DFT results

Ga1 N1, oxygen-vacancy pair (O_N–Va_Ga), charge -1, spin 1/2, about C1 symmetry, nucleus: Ga with 4 N at 1.92 to 1.95 Å, 1.92 Å from the atom with the most spin; HSE06 (remark: the isotropic part lacks core polarization); isotropic ⁶⁹Ga hyperfine coupling a: -104 MHz; axial ⁶⁹Ga hyperfine coupling b (A∥ = a + 2b): 1.05 MHz